Simulation summary

When Hf3NiSi3 (space group C2/m, No. 12) is calculated with r2SCAN, the elongation of the Wulff shape is 1.05, the equilibrium morphology flatness is 1.11, the relative area of the most exposed facet family in the Wulff construction is 14 %, the area-averaged γ of the equilibrium crystal shape (ECS) is 2.084 J/m², the 5 nm particle formation energy is -0.628 eV/atom and the sphericity of the Wulff shape is 0.95.